Calculations on LiPd2Pt (Cmmm) with r²SCAN yield a shear modulus μ of 67 GPa and an elastic modulus of 176 GPa.